Calculated properties

* short-circuited Pt(111)/wurtzite Al0.67Sc0.33N(0001)/Pt(111) capacitor, 8 cation planes thick, ordered alloy with zigzag chains of the rarer cation, fcc Pt strained to fit the film, abrupt single-domain model, polarized from bottom to top, with one N vacancy in the layer of cation plane 4 from the bottom, one per 55 Å², neutral cell, planes counted from the interface that the polarization points away from: r²SCAN+rVV10 (remark: not checked against measurements) out-of-plane polar cation-anion offset in cation plane 7 0.54 Å, out-of-plane polar cation-anion offset in cation plane 8 0.60 Å
* amorphous indium gallium zinc oxide with an atomic ratio of In:Ga:Zn = 5:1:3, Zn atom (neighbours O at 2.00, 2.01, 2.03, 2.04 and 2.48 Å; nearest metal Zn at 2.80 Å), pristine, quenched model 6: r2SCAN (remark: not checked against measurements; a learned potential made the glass) initial-state Zn 1s binding-energy shift (relative to its element's mean in the defect-free film) 0.01 eV
* WO3 in the amorphous state, reaction W-O + HBr → W-Br + H-O of one molecule with one W-O bond, scission of one 1.76 Å bond chosen for its low-energy product, with 5 O around the attacked tungsten and 2 W subtending 126° at the leaving oxygen: r²SCAN+rVV10 (remark: this method missed its lab check on reaction energies; a learned potential made the glass; its cells are open ones, with large voids; the search is unsure in glasses with a metal; the molecule splits at another bond first) reaction energy (from the free gas and the empty glass, negative if favourable) -1.29 eV
* hexagonal lanthanum oxide, defect pair of O-site F and a La vacancy defect, charge -3, spin 1/2, on the O site with 4 La at a mean 2.39 Å, about Cs symmetry, nucleus: La with 7 O at 2.31 to 2.72 Å, 3.96 Å from the atom with the most spin, mean of 2 alike: HSE06 net spin on the atom (in its Voronoi cell) 0.005 electrons, net d spin on the atom (in its PAW sphere) 0.002 electrons, net f spin on the atom (in its PAW sphere) 0.002 electrons
* Ta(OH)Cl4 + H2O → Ta(OH)2Cl3 + HCl (gas-phase protonolysis): r²SCAN-D4//ωB97X-D3(BJ) (remark: the same calculation in ωB97M-V missed its lab check on transition metals' reaction enthalpies) reaction enthalpy at 298 K -0.9 kJ/mol
* monoclinic HfO2 in P21/c, Sn on Hf's site next to interstitial H, net spin 0 μB at charge -1 and 1 μB at charge -2, in a metastable form at charge -2: DD-r²SCAN (remark: one charge is never the lowest (negative U); the pair isn't bound at some charges; the host also self-traps holes; such values missed their lab check) vertical emission energy if radiative (hole capture at charge -2) 4.32 eV
* amorphous GaZnO_x (Ga/Zn = 1/2), O atom (bonded to 1 Ga and 3 Zn; 3.18 Å from the defect) at an O vacancy holding one H (charge +1; as H on metal; the missing O was bonded to 1 Ga and 3 Zn; nearest metals Ga at 1.8 Å, Zn at 2.0 Å, Zn at 2.3 Å, Zn at 3.1 Å and Ga at 3.4 Å): r2SCAN (remark: not checked against measurements; a learned potential made the glass; includes a lasting rearrangement of the glass; without the cell's charged background, about 0.2 eV higher per unit of positive charge; with the core hole its sign may differ) initial-state O 1s binding-energy shift (relative to its element's mean in the defect-free film) 0.59 eV, initial-state O 1s binding-energy shift (relative to the same atom without the defect) 0.19 eV
* amorphous InGaO_x (In/Ga = 1/5), Ga atom (neighbours O at 1.87, 1.93, 1.97 and 2.02 Å; H at 1.67 Å; nearest metal Ga at 2.82 Å; 1.67 Å from the defect) at an O vacancy with two H 3.9 and 4.1 Å away (charge 0; as two H on metals; the missing O was bonded to 3 Ga; the metals nearest to the vacant site are Ga at 2.1 Å, Ga at 2.1 Å, Ga at 2.8 Å, Ga at 2.9 Å and Ga at 2.9 Å): r2SCAN (remark: such values missed their lab check; a learned potential made the glass; includes a lasting rearrangement of the glass) quadrupole coupling C_Q of ⁷¹Ga 17.7 MHz, field-gradient asymmetry η 0.52
* polar o-phase Hf0.5Zr0.5O2 (Pca21, No. 29) with anion-site fractions of 1.56% N and 1.56% F, zero stress, single Hf16Zr16O62NF SQS cell, homogeneous polarization switching with polar and spacer layers interchanged: r²SCAN+rVV10 (remark: not checked against measurements) energy of the reversed state relative to the start, with the dopants left in place 25.1 meV per formula unit, spontaneous polarization (half the charge switched along c) 52.7 μC/cm²
* cubic trinickel silicide in Pm-3m, ordered fcc (L1_2), tensile axis ∥ [110], σij = 0 except for the axial component: r2SCAN (remark: past the first instability in r2SCAN) shortest Ni-Ni distance (among the unstrained crystal's neighbours, at the highest stress) 2.43 Å, longest Ni-Ni distance (among the unstrained crystal's neighbours, at the highest stress) 2.68 Å, shortest Ni-Si distance (among the unstrained crystal's neighbours, at the highest stress) 2.43 Å, longest Ni-Si distance (among the unstrained crystal's neighbours, at the highest stress) 2.68 Å
* amorphous indium gallium zinc oxide with an atomic ratio of In:Ga:Zn = 3:2:1, O atom (of a hydroxyl; neighbours Zn at 2.01 Å (which has 4 O), Ga at 2.03 Å (5 O), Zn at 2.12 Å (4 O); H at 0.992 Å; 0.99 Å from the defect) at interstitial H (charge +1; as a hydroxyl; nearest metals Ga at 2.4 Å, Zn at 2.4 Å, Zn at 2.6 Å, In at 2.6 Å and In at 2.7 Å): r2SCAN (remark: not checked against measurements; a learned potential made the glass; without the cell's charged background, about 0.2 eV higher per unit of positive charge; with the core hole its sign may differ) initial-state O 1s binding-energy shift (relative to its element's mean in the defect-free film) 0.32 eV, initial-state O 1s binding-energy shift (relative to the same atom without the defect) 0.89 eV
* α-AlF3(01-12) with one extra AlF3 formula unit, added Al atom (originally bonded to 5 F) carrying 2 CH3CN, 1.92 nm² supercell: r²SCAN+rVV10 (remark: a state may be metastable) Bader charge of the Al atom 2.63 e, total Bader charge of the ligands 0.09 e, outward displacement of the Al atom 0.68 Å, length of the Al atom's shortest bond to the surface 1.76 Å, number of the Al atom's remaining bonds to the surface 2
* bare (100) face of TiN, O atom (bonded to W, and to Ti of the surface) of intact adsorbed WOCl4, surface coverage 0.86 nm⁻²: r²SCAN ΔSCF on r²SCAN+rVV10 geometries (remark: not checked against measurements) core-level O 1s binding-energy shift (relative to O bonded to W in gaseous WOCl4, after adding the adsorbate-free surface's work function) -5.97 eV, initial-state part of the O 1s shift (relative to O bonded to W in gaseous WOCl4, after adding the adsorbate-free surface's work function) -3.17 eV, final-state (screening) part of the O 1s shift (relative to O bonded to W in gaseous WOCl4, after adding the adsorbate-free surface's work function) -2.80 eV
* cubic platinum dialuminide in Fm-3m, fluorite-type structure, at 4 GPa hydrostatic pressure, shear on (001) along [110] with other stresses relaxed, stress and strain relative to the pressurized state: r2SCAN volume change (at 1.4% shear strain) 0.0 %, volume change (at 3.5% shear strain) 0.0 %, volume change (at 7% shear strain) -0.1 %
* bare silicon (100) with p(2×2) dimer buckling, one impact of a neutral 25 eV Ar atom, incident at 55° from the normal, on a line that passes 0.80 Å from Si at the top and 1.31 Å from Si 1.4 Å below the top, slab at 0 K: r²SCAN molecular dynamics (remark: one trajectory, not a mean) kinetic energy of the atoms that stay (at the run's end, after 537 fs) 4.02 eV, gain in potential energy (at the run's end, after 537 fs) 5.67 eV, energy carried off by the damping that stands for the surrounding solid (at the run's end, after 537 fs) 5.95 eV
* ZrCp2 adsorbed on Al-terminated D023-ZrAl3(110): rev-vdW-DF2 net Bader charge on the adsorbate -0.05 e, work function change on adsorption (one adsorbate per 2.45 nm²) -0.27 eV, highest harmonic wavenumber of the adsorbate 3152 cm-1
* a-SiO2 with 4.1 surface OH sites per nm², band of the Si-O stretch of OH bonded to Si (mixed with the bend of OH bonded to Si; motion of the slab's own bonds; the lower in wavenumber of 2 such; one mode per cell) at the reacting site before the step O-H* + (O)2MoCl3* → (O)3MoCl2* + HCl (earlier: MoCl5 binds at O-H and loses Cl as HCl, then the grafted group loses Cl as HCl to another O-H), 1.5 nm² surface cell: r²SCAN+rVV10 (remark: such values missed their lab check in r2SCAN+rVV10; one small patch, and a learned potential made the glass; noisy force constants) harmonic wavenumber 878 cm-1
* amorphous In-Zn oxide (In:Zn = 5:1), O atom (neighbours In at 2.18 Å (which has 6 O), In at 2.25 Å (6 O), In at 2.25 Å (7 O), In at 2.28 Å (6 O)), defect-free, quenched sample 6, 1 eV broadening, energy scale calibrated to ZnO's measured peak: r²SCAN with a full core hole (remark: such values missed their lab check; a learned potential made the glass) onset of the O K-edge absorption (where the cross-section reaches 0.25 Mb) 531.43 eV, centroid of the O K-edge absorption (over 528 to 548 eV) 538.37 eV, peak energy of the O K-edge absorption (1st of 3 peaks) 533.0 eV, peak energy of the O K-edge absorption (2nd of 3 peaks) 538.4 eV, peak energy of the O K-edge absorption (3rd of 3 peaks) 543.3 eV
* thermal ALD of TiSi2 on Si/Ti-terminated C54-TiSi2(131) (axes a < b < c) from TiBr4, then SiH3N(CH3)2, doses: 10 Pa for 2 s then 100 Pa for 10 s, with 5 s purges: a mean-field microkinetic model on rev-vdW-DF2 (worse than guessing on published processes) (remark: this model missed its lab check; saturation is unsure, as dense layers rebuild the surface; no growth of TiSi2, with solid SiC favoured; that may be false, as this functional puts deposition too far uphill) net Si growth per cycle (100 °C) 0.00 atoms/nm², net Ti growth per cycle (100 °C) 0.00 atoms/nm²
* amorphous InZnO_x (In/Zn = 1/5), Zn atom (bonded to 4 O; 2.67 Å from the defect) at an O vacancy holding one H (charge +1; as H on metal; the missing O was bonded to 4 Zn; nearest metals Zn at 1.9 Å, Zn at 2.0 Å, Zn at 2.2 Å, Zn at 2.3 Å and Zn at 2.7 Å): r2SCAN (remark: such values missed their lab check; a learned potential made the glass) quadrupole coupling C_Q of ⁶⁷Zn 10.8 MHz, field-gradient asymmetry η 0.62
* hexagonal niobium disilicide in P6_222, Sn diffusion by exchange with a vacancy, substitutional on the Si site, paired with V_Si: PBEsol on r²SCAN geometries (remark: the same calculation in r2SCAN missed its lab check) activation energy of diffusion at a fixed vacancy concentration 0.59 eV
* reaction SiI2N(C(CH3)(NCH(CH3)2))(CH(CH3)2)* → SiIN(C(CH3)(NCH(CH3)2))(CH(CH3)2)* + I* on Ni/Si-terminated NiSi(010) (axes b < a < c): optB88-vdW//rev-vdW-DF2 (remark: the same calculation in rev-vdW-DF2 missed its lab check) activation barrier from the adsorbed reactant 0.10 eV
* zinc-blende gallium phosphide in F-43m, defect pair of Ga-site Cd and P-site O, energetically preferred configuration in each charge state: DD-r²SCAN (remark: not checked against measurements) relaxation volume (charge -2, Fermi level at the valence band top) -4.6 Å³, relaxation volume (charge -2, Fermi level at the conduction band bottom) 1.2 Å³, slope of the formation energy with tensile biaxial strain in the (001) plane (charge -2, Fermi level at the valence band top, minimum over orientations) -25 meV/%, slope of the formation energy with tensile biaxial strain in the (001) plane (charge -2, Fermi level at the valence band top, maximum over orientations) 140 meV/%, slope of the formation energy with tensile strain under uniaxial stress along [110] (charge -2, Fermi level at the valence band top, minimum over orientations) -52 meV/%, slope of the formation energy with tensile strain under uniaxial stress along [110] (charge -2, Fermi level at the valence band top, maximum over orientations) 68 meV/%
* MgZnO2 in space group Pmc2₁ doped to 1.3×10²¹ cm⁻³ with Zr on the Zn sublattice (6.25% of sites), non-SOC calculation, ordered alloy host at its undoped r2SCAN lattice constants, periodic neutral impurity array: LAK on r²SCAN geometries (remark: not checked against measurements; one dopant per cell can't show mixed charge states) number of free carriers per dopant in the host's bands 0.00
* cubic tungsten in Pm-3n, one carbon atom captured by a single vacancy, ground-state W site, vacancies at equilibrium, 1 bar CH4 + 1 bar H2, ignoring compound formation: RPBE on rescaled r²SCAN geometries (remark: not checked against measurements) log10 of the solubility in C atoms per host atom (100 °C) -56.6, log10 of the solubility in C atoms per host atom (400 °C) -28.6, log10 of the solubility in C atoms per host atom (800 °C) -15.4
* (100)-oriented AgCl surface, top Ag atom (originally bonded to 4 Cl) carrying 1 CO, 1.81 nm² supercell: r²SCAN+rVV10 (remark: the whole slab distorted, so it may not be the real surface) Bader charge of the Ag atom 0.64 e, total Bader charge of the ligands 0.04 e, outward displacement of the Ag atom 0.33 Å, length of the Ag atom's shortest bond to the surface 2.54 Å, number of the Ag atom's remaining bonds to the surface 3
* Mo-doped rutile GeO2 (P42/mnm) with 6.25% of the Ge sites substituted (2.2×10²¹ cm⁻³), neutral dopants in a periodic supercell, undoped r2SCAN lattice parameters, without SOC: LAK on r²SCAN geometries (remark: not checked against measurements; other states lie between the host-like edges) calculated change in the band gap on doping (between the host-like band edges) 0.315 eV
* cyclo[CCHCHCHCH] adsorbed on Al/Ru-terminated RuAl(110): r²SCAN+rVV10//rev-vdW-DF2 (remark: the same calculation in rev-vdW-DF2 missed its lab check; the slab's lower magnetic state isn't used) formation energy (against CH4(g) and H2(g)) 5.41 eV
* rhombohedral Bi3SbTe6 in R-3m, interstitial W atom, ordered alloy: r²SCAN+rVV10 (remark: this charge state isn't settled) Bader charge of the W atom (defect charge +1) 0.68 e, Bader charge of the W atom (defect charge 0) 0.60 e
* θ-Al2O3 in C2/m, Hf on Al's site next to N on O's site, charge -1, spin 1/2, on the Al site with 6 O at a mean 1.93 Å and the O site with 4 Al at a mean 1.93 Å, about Cs symmetry, nucleus: O with 3 Al at 1.77 to 1.86 Å, 3.4 Å from the atom with the most spin: HSE06 net p spin on the atom (in its PAW sphere) 0.015 electrons
* the gas-phase dissociative electron attachment e⁻ + SiCl3(hmds) → SiCl2(hmds) + Cl⁻, hmds: bis(trimethylsilyl)amido: ωB97M-V//ωB97X-D3(BJ) (remark: not checked against measurements) thermochemical threshold energy at 0 K 1.17 eV
* cubic Y2O3 in Ia-3, Al on Y's site next to Hf on Y's site, charge 0, C1 symmetry: r2SCAN mean distance from Al to 3 O neighbours (for the defect's Al) 1.826 Å, net spin moment 1 μB